Mo3KTe3 (#176)
functional: r²SCAN+rVV10
crystallographic density Dx: 6.39 g cm⁻³
energy above the convex hull of competing phases: -78 meV/atom
atomization energy per atom: 4.35 eV per atom

TaZnLiO4 (#74)
functional: r2SCAN
cell volume per atom: 11.0 A^3/atom

Ta2Ti4C5(131) surface (#12)
functional: the study of adsorption in HSE06+D4 (starting from r²SCAN's structures)
H adsorption energy (HSE06+D4): -1.08 eV

Pd2HoGe (#62)
functional: r2SCAN
bulk modulus: 131 GPa